Calculated properties

WS₂ (tungsten sulfide), 2D slab, in-plane ε_xx = ε_yy = +1% by DFT (PBEsol) -> calculated E_g 1.8 eV
triclinic Be₂SnGePAs₃ [P1], 1 GPa by r2SCAN50 -> calculated E_g 3.3 eV